Calculated properties

[r²SCAN] thulium pentaphosphide (TmP₅) (P2₁/m, monoclinic), at 600 K: upper cut-off frequency enclosing 50% of the integrated spectral thermal conductivity κ(ω) = 51 cm^-1, upper cut-off frequency enclosing 90% of the integrated spectral thermal conductivity κ(ω) = 140 cm^-1
[r²SCAN] InSc₃S₆ (R3, rhombohedral), at 300 K: upper cut-off frequency enclosing 50% of the integrated spectral thermal conductivity κ(ω) = 45 cm^-1, upper cut-off frequency enclosing 90% of the integrated spectral thermal conductivity κ(ω) = 153 cm^-1
[r2SCAN+U] MnYGeO₅ (P-1, triclinic), at 300 K: upper cut-off frequency enclosing 50% of the integrated spectral thermal conductivity κ(ω) = 66 cm^-1, upper cut-off frequency enclosing 90% of the integrated spectral thermal conductivity κ(ω) = 288 cm^-1
[r2SCAN+rVV10] germanium arsenide (GeAs) (R3m, rhombohedral), at 600 K: upper cut-off frequency enclosing 50% of the integrated spectral thermal conductivity κ(ω) = 62 cm^-1, upper cut-off frequency enclosing 90% of the integrated spectral thermal conductivity κ(ω) = 108 cm^-1
[r²SCAN] Ga₅CuO₈ (F-43m, cubic), at 300 K: upper cut-off frequency enclosing 50% of the integrated spectral thermal conductivity κ(ω) = 61 cm^-1, upper cut-off frequency enclosing 90% of the integrated spectral thermal conductivity κ(ω) = 299 cm^-1
[r2SCAN+rVV10] ZnNa₂Ge₂Se₆ (I4/mcm, tetragonal), at 300 K: upper cut-off frequency enclosing 50% of the integrated spectral thermal conductivity κ(ω) = 30 cm^-1, upper cut-off frequency enclosing 90% of the integrated spectral thermal conductivity κ(ω) = 109 cm^-1
[r²SCAN] SrTl₂O₄ (Pnma, orthorhombic), at 300 K: upper cut-off frequency enclosing 50% of the integrated spectral thermal conductivity κ(ω) = 53 cm^-1, upper cut-off frequency enclosing 90% of the integrated spectral thermal conductivity κ(ω) = 144 cm^-1
[r²SCAN] CrTeS (F-43m, cubic), at 600 K: upper cut-off frequency enclosing 50% of the integrated spectral thermal conductivity κ(ω) = 27 cm^-1, upper cut-off frequency enclosing 90% of the integrated spectral thermal conductivity κ(ω) = 80 cm^-1